Formula  Case  Method  Remark  Result
reaction Pt(CH2CHCH2)2* → Pt(CH2CHCH2)* + CH2CHCH2* on Si-terminated PtSi(011) (axes b < a < c) precovered with 3.8 N(CH3)2 per nm²  simulation cell of 1.58 nm² in the surface plane  rev-vdW-DF2  this method missed its lab check on clean surfaces' barriers; it binds differently on the clean surface  ΔE_a,app (covered − clean), with gas-phase reference states 1.74 eV
Si DB backed by three O atoms near the Si0.75Ge0.25(110)/SiO2 interface, Si0.75Ge0.25 strained to Si  4.3 Å into the amorphous SiO2 from interface 2, total charge 0, reaction: Si• + H2O → Si-OH + H  DFT-HSE06  one path at one site in one model; an end point may not be fully relaxed; r2SCAN's zero-point terms may not suit the hybrids; not checked against measurements  transition-state energy, E_TS, with the bare neutral dangling bond and H2O in the gas phase as the energy zero 0.33 eV
Si(110), with one F on each top Si atom  etch step F2(g) → F (on the site's neighbour Si) + F (on the site's own Si), with the surface's Si-Si parted (the first reaction of F2 near the Si-Si back bond of (*Si)(*SiF)2SiF), 1.25 nm² cell  r²SCAN+rVV10  this method missed its lab check on barriers; another bond may react more easily  E_act (adsorbed reactants → TS) 0.14 eV; TS energy relative to isolated reactants -0.02 eV; backward activation energy E_a,b 7.04 eV; largest energy rise from any state to a later one on the reaction profile (overall barrier) 0.14 eV
monolayer MoSe2 with an adsorbed Nb_3 cluster  non-reacted adsorption configuration  r²SCAN+rVV10  this method missed its lab check; the heaped form may be barely stable, or a saddle  heaped or upright minus flat-lying energy difference 1.42 eV
a-InGaZnO (In:Ga:Zn = 3:2:1)  O atom (neighbours Ga at 1.94 Å (which has 5 O), Ga at 2.08 Å (6 O), In at 2.14 Å (6 O), In at 2.29 Å (6 O)), defect-free, melt-quenched sample 5, broadened by 1 eV, energy scale aligned to the experimental peak of ZnO  r²SCAN with half a core hole  such values missed their lab check; a learned potential made the glass  E_onset (O K-edge, σ = 0.25 Mb) 532.50 eV; center of gravity of the O K-edge absorption from 528 to 548 eV 538.91 eV; O K-edge NEXAFS peak position (1st of 2) 534.8 eV; energy of the 2nd of 2 maxima in the oxygen K-edge X-ray absorption spectrum 539.0 eV
Zr2Al2O7 in the amorphous state  reaction Al-O + HCl → Al-Cl + H-O of one molecule with one Al-O bond, at a representative 1.83 Å Al–O bond, attacked Al coordinated by 4 O, leaving O by 3 Al and 1 Zr at 92°, 101° and 110° to the bond  r²SCAN+rVV10  a learned potential made the glass; other bonds change too; the molecule falls apart with no barrier; the attacked bond doesn't fully break; includes a lasting rearrangement of the glass  reaction-energy zero-point correction ΔZPE (free gas and pristine glass as reference) 0.18 eV
Al vacancy close to the SiO2/Al0.25Ga0.75N interface for the two polar orientations of Al0.25Ga0.75N  distance into Al0.25Ga0.75N from interface 1 of 5.9 Å, interface 1 being the metal-polar (0001) face of Al0.25Ga0.75N against SiO2, neighbours 4 N  DFT-HSE06  one site in one model  net spin magnetic moment in charge state -2 1 μ_B; minimum N–N distance across the vacancy (q = -2) 3.53 Å; Hirshfeld spin population of the most spin-polarized atom, N, charge state -2 0.74 μ_B
the reaction Ir(cyclo[CH2CH2CHCHCH2CHCHCH])* → Ir* + cyclo[CH2CH2CHCHCH2CHCHCH]* on Ir(100)  -  rev-vdW-DF2  this method puts whole depositions too far uphill  ΔE_rxn (species adsorbed separately) -0.16 eV